DFT results

With r²SCAN+D3(BJ), we obtain for 3R-tantalum diselenide (under +3% shear between [1-100] and [11-20]) an average nearest-neighbor distance of 2.579 Å, a minimum first-shell distance around Se of 2.577 Å and a longest Se–X distance (X = first-shell neighbor) of 2.604 Å.
With r²SCAN, we obtain for In6WO12 (R-3) (ε_biax = +3% in the (0001) plane) a minimum optical phonon frequency ω_min at the Γ point (imaginary modes negative) of 68.28 1/cm, an average high-frequency dielectric constant of 4.891, a n_avg (long-wavelength limit, mean over directions) of 2.212 and a signed birefringence (n_ε − n_ω) of -0.053.
Calculations on Mg4Pd3AuAl2 (C2) with r²SCAN yield a density ρ of 6.263 g/cc, an average nearest-neighbor distance of 2.594 Å, a unit-cell parameter a of 8.880 Å, a cell length b of 5.515 Å, a c-axis lattice parameter of 8.167 Å and an interaxial angle β in the conventional cell of 117.8 °.
Calculations on In4NP2As (R3m) (at 4 gigapascals) with HSE yield a mean atomic volume of 22.5 A^3/atom.
Calculations on Ag3PSe4 (Pmn2_1) with GGA-PBEsol yield a minimum optical phonon frequency ω_min at the Γ point (imaginary modes negative) of 15.10 1/cm.
With HSE, we obtain for Ca2BiInS5 (Cmc21) a calculated band gap of 2.38 eV.
Calculations on AlB3P2Sb2 (Cmm2) (at 12 GPa) with r²SCAN yield a longest P–X distance (X = first-shell neighbor) of 2.223 Å and a change in cell volume of -9.169 %.
Calculations on Ti3TaAl2N2 (P3m1) with r²SCAN yield a formation energy from the elements of -1.17 eV/atom.
With MACE-MPA-0+D3(BJ) (machine-learned potential), we obtain for Ba2BiNbO6 (C2/m) an isotropic shear modulus μ (Hill approximation) of 35.46 GPa, a Young's modulus (Voigt–Reuss–Hill average) of 97.53 GPa, a Poisson's ratio (Hill) of 0.375, a longitudinal wave speed c_L in a polycrystal of 5.062 km/s, a shear sound speed (polycrystalline) of 2.263 km/s and an elastic-constant Debye temperature T_D of 300.8 K.
With HSE, we obtain for InRhF6 (R-3) a minimum optical phonon frequency ω_min at the Γ point (imaginary modes negative) of 124.8 1/cm.
Calculations on MgBe2ZnSe4 (P-42m) with LDA (remark: doubtful: it includes the strain energy of another functional's geometry) yield a formation energy from the elements of -0.83 eV/atom.
With rVV10, we obtain for Sn2PtS6 (C2/m) a formation energy from the elements of -0.51 eV/atom.
With GGA-PBEsol, we obtain for Li4HgN2 (R-3m) a n_avg (long-wavelength limit, mean over directions) of 2.546.
With GGA-PBEsol, we obtain for Cu4O3 (I41/amd) (remark: doubtful) a minimum optical phonon frequency ω_min at the Γ point (imaginary modes negative) of 55.33 1/cm.
Calculations on scandium(III) selenide (Sc2Se3) (Immm) with r²SCAN yield a unit-cell parameter a of 3.830 Å, a cell length b of 5.396 Å, a c-axis lattice parameter of 11.90 Å, a density ρ of 4.414 g/cc, an average nearest-neighbor distance of 2.691 Å and a minimum first-shell distance around Sc of 2.687 Å. When Sc2Se3 (Sc2S3 type, orthorhombic, Fddd) is measured, the density is 4.55 g/cm³ (298 K).
With r²SCAN+rVV10, we obtain for TiMoRu3Co3 (P-4m2) a mean atomic volume of 12.5 A^3/atom.